Calculated properties

reaction Al(Me-amd)(C2H5)* → Al(Me-amd)* + C2H5* on Al-terminated θ-CuAl2(001), Me-amd: N,N'-dimethylacetamidinate
functional: RPBE//rev-vdW-DF2
activation barrier relative to the adsorbed reactant: 1.02 eV

clean molybdenum (110) surface, inhibitor layer of trimethoxy(propyl)silane (bound by Si(nPr)(OMe)3 → SiC5H13O2* + CH2O* + ½ H2), lateral cell area: 1.54 nm²
functional: optB88-vdW//r2SCAN+rVV10
remark: r2SCAN+rVV10 missed its lab check on layers' densities and losses; the first product reacted further
saturation coverage, until sites run out or further molecules gain over 1.5 eV less than the first: 2.0 molecules per nm²

amorphous ternary oxide containing indium and gallium in a mole ratio of 1 to 1, O atom (bonded to 3 In and 1 Ga; 3.15 Å from the defect) at an O vacancy (charge +2; the missing O was bonded to 1 In and 2 Ga; nearest metals Ga at 1.9 Å, In at 2.5 Å, Ga at 2.7 Å, In at 3.4 Å and Ga at 3.5 Å)
functional: LAK on r2SCAN geometries
remark: such values missed their lab check; a learned potential made the glass; includes a lasting rearrangement of the glass; the sign means little, as η is near 1
¹⁷O C_Q: 2.91 MHz

the gas-phase reaction SiH3Me + H2O → SiH3(OH) + CH4
functional: r2SCAN-D4//PBE0-D3(BJ)
remark: not checked against measurements; the barrier from the reactants' complex may be much higher
enthalpy of activation at 298 K (one step, relative to separated reactants): 172.1 kJ mol⁻¹

a-InGaZnO$_4$ (low density, 5.24 g/cc), Ga atom (bonded to 4 O; 3.73 Å from the defect) at an O vacancy (charge 0; the missing O was bonded to 2 In and 2 Zn; nearest metals In at 2.1 Å, In at 2.1 Å, Zn at 2.5 Å, Zn at 2.6 Å and Ga at 3.7 Å)
functional: r2SCAN
remark: such values missed their lab check; a learned potential made the glass; includes a lasting rearrangement of the glass
C_Q(⁷¹Ga): 6.6 MHz
η (EFG): 0.63

the gas-phase ion-pair formation e⁻ + ZnMe(OMe) → Zn(OMe)⁻ + CH3⁺ + e⁻
functional: ωB97M-V//ωB97X-D3(BJ)
remark: not checked against measurements
E$_{th}$ (thermochemical, 0 K): 11.30 eV

Ta(NMe2)5 adsorbed on AlN(0001), with NH2 on three in four of the top Al atoms and NH3 on the rest, coverage 1.00 × 10¹⁴ cm⁻², molecular state
functional: rev-vdW-DF2//r2SCAN+rVV10
remark: not checked against measurements; the slab has an unscreened polarization field
binding energy to the surface (negative if bound): -0.72 eV

AlCl3* → AlCl2* + Cl* on Al/Co-terminated CoAl(110)
functional: optB88-vdW//rev-vdW-DF2
remark: the same calculation in rev-vdW-DF2 missed its lab check; it probably has a faster way to split; DFT didn't follow the whole path
activation barrier relative to the adsorbed reactant: 0.43 eV
transition-state level on the energy profile, with the gas-phase reactant as zero: -1.53 eV